DFT results

VGa2 [P6222] / rMS-RPBEl / density of states within about 0.2 eV of the Fermi level 0.790 states/eV per atom